| Compound | Symmetry | Case | Functional | Result | expt. |
|---|---|---|---|---|---|
| Fe3AgB2 | P6422 | - | PBE | unit-cell parameter a 4.982 Å; lattice parameter c 8.846 Å | - |
| Al8NAs4Sb3 | P3m1 | at 0.5 GPa | PBEsol | unit-cell parameter a 4.024 Å; lattice parameter c 26.59 Å; D_calc 3.984 g cm⁻³; mean nearest-neighbor separation 2.406 Å; d_min(Al–first shell) 1.854 Å; maximum distance from Al to its first-shell neighbors 2.669 Å | - |
| B2NP | R3m | +1% biaxial strain in the (0001) plane | PBE | unit-cell parameter a 2.943 Å; lattice parameter c 14.44 Å; D_calc 3.063 g cm⁻³; mean nearest-neighbor separation 1.701 Å; d_min(N–first shell) 1.585 Å; maximum distance from N to its first-shell neighbors 1.770 Å | - |
| Se | P3121 | +2% biaxial strain in the (0001) plane | PBE+D3(BJ) | unit-cell parameter a 4.141 Å; lattice parameter c 5.082 Å; D_calc 5.214 g cm⁻³; mean nearest-neighbor separation 2.435 Å; d_min(Se–first shell) 2.435 Å; maximum distance from Se to its first-shell neighbors 2.435 Å | unstrained Se (gray hexagonal, P3121): a = 4.366, c = 4.954 Å; unstrained Se (grey, P3121): density = 4.8 g/cm³ (298 K) |